Simulation summary

WO* → W* + O* on Si-terminated tetragonal WSi2(112) | r²SCAN+rVV10//rev-vdW-DF2 (remark: the same calculation in rev-vdW-DF2 missed its lab check; the saddle has no imaginary mode on a rigid slab; a much lower path may exist) | activation energy from the adsorbed reactant 1.69 eV
the reaction Al(CH3CH(CH2)CH3)3Cl* → Al(CH3CH(CH2)CH3)2Cl* + CH3CH(CH2)CH3* on Al-terminated γ-TiAl(110) | RPBE//rev-vdW-DF2 (remark: only an estimate, as no saddle converged) | activation energy from the adsorbed reactant 0.37 eV
C–O bond cleavage in chemisorbed CO, leaving C and O adatoms on Mo(111) | optB88-vdW//rev-vdW-DF2 (remark: the same calculation in rev-vdW-DF2 missed its lab check) | activation energy from the adsorbed reactant 0.64 eV | transition-state energy relative to the gas-phase reactant -1.27 eV
the reaction Ru(chd)(CO)* → Ru(chd)* + CO* on Ru(10-15), chd: 1,3-cyclohexadiene | optB88-vdW//rev-vdW-DF2 (remark: the same calculation in rev-vdW-DF2 missed its lab check) | activation energy from the adsorbed reactant 0.01 eV
the reaction HCl* → Cl* + H* on Si-terminated NiSi2(111) | RPBE//rev-vdW-DF2 | activation energy from the adsorbed reactant 0.42 eV | transition-state energy relative to the gas-phase reactant 0.43 eV
CH3C(CH)CH* dissociation into CH3CCH* and CH* on W(110) | r²SCAN+rVV10//rev-vdW-DF2 (remark: the same calculation in rev-vdW-DF2 missed its lab check) | activation energy from the adsorbed reactant 0.08 eV
loss of one Cl atom from adsorbed HfNCl3 to the Hf/N-terminated HfN(100) surface, leaving HfNCl2* and Cl* | optB88-vdW//rev-vdW-DF2 (remark: the same calculation in rev-vdW-DF2 missed its lab check; the program warned about an electronic state) | activation energy from the adsorbed reactant 0.61 eV
loss of one H atom from adsorbed COOH to the Co/Si-terminated CoSi(100) surface, leaving CO2* and H* | rev-vdW-DF2 (remark: this method missed its lab check) | activation energy from the adsorbed reactant 1.19 eV
the reaction cyclo[CH(SiCl2)CHCHCHCH]* → (Cp)* + SiCl2* on Si-terminated TiSi(210) (axes b < c < a) | optB88-vdW//rev-vdW-DF2 (remark: the same calculation in rev-vdW-DF2 missed its lab check; the saddle has no imaginary mode on a rigid slab; the saddle is mainly another motion than the bond's breaking) | activation energy from the adsorbed reactant 0.40 eV
the reaction CH3N* → CH2N* + H* on Si-terminated Mo5Si3(110) | rev-vdW-DF2 (remark: this method missed its lab check) | activation energy from the adsorbed reactant 1.06 eV
elementary step *Al(Me-amd)(CH3) → *Al(Me-amd) + *CH3 over Al/Ir-terminated IrAl(110), Me-amd: N,N'-dimethylacetamidinate | rev-vdW-DF2 (remark: this method missed its lab check) | activation energy from the adsorbed reactant 0.46 eV
reaction cyclo[C(CF3)CHC(CF3)OSiHO]* → SiHOC(CF3)(CHC(CF3)(O))* on Cu(111) | RPBE//rev-vdW-DF2 | activation energy from the adsorbed reactant 1.26 eV
conversion of Ta(CH3CH(CH2)CH3)F4 to Ta(CH3C(CH2)CH3)F4 + H (all species adsorbed) on the Al termination of Al3Ta(110) | optB88-vdW//rev-vdW-DF2 (remark: the same calculation in rev-vdW-DF2 missed its lab check; the barrier may be too low, as DFT didn't follow the whole path) | activation energy from the adsorbed reactant 0.53 eV
the reaction AlH(CH3)Cl* → Al(CH3)Cl* + H* on Al/Sc-terminated Al3Sc(111) | optB88-vdW//rev-vdW-DF2 (remark: the same calculation in rev-vdW-DF2 missed its lab check) | activation energy from the adsorbed reactant 0.01 eV | transition-state energy relative to the gas-phase reactant -1.70 eV
the reaction cyclo[CH2CH2CH2CH2CH2]* → cyclo[CH2CH2CH2CH2CH]* + H* on Si-terminated IrSi(011) (axes b < a < c) | optB88-vdW//rev-vdW-DF2 (remark: the same calculation in rev-vdW-DF2 missed its lab check) | activation energy from the adsorbed reactant 1.09 eV | transition-state energy relative to the gas-phase reactant 0.51 eV
the reaction SiHOC(CH3)(CHC(CH3)(O))* → SiOC(CH3)(CHC(CH3)(O))* + H* on Ir(211) | optB88-vdW//rev-vdW-DF2 (remark: the same calculation in rev-vdW-DF2 missed its lab check) | activation energy from the adsorbed reactant 0.87 eV